monoclinic HfO$_2$, F substituting for O adjacent to N at an interstitial site, charge +1, spin 1/2, on the O site with 3 Hf at a mean 2.08 Å, about C1 symmetry, nucleus: O with 3 Hf at 2.04 to 2.14 Å, 2.5 Å from the atom with the most spin
functional: DD-PBE0 on HSE06 geometries
remark: this charge is never the stable one; the sign means little, as η is near 1
eQV_zz/h at the ¹⁷O nucleus: 0.85 MHz

low quartz (SiO$_2$), Al substituting for Si adjacent to an O-site vacancy, charge 0, spin 1/2, about C1 symmetry, nucleus: O with 2 Si at 1.61 to 1.63 Å, 1.61 Å from the atom with the most spin
functional: r²SCAN on HSE06 geometries
remark: this charge is never the stable one
eQV_zz/h at the ¹⁷O nucleus: -5.51 MHz
local spin population from Voronoi analysis: 0.042 electrons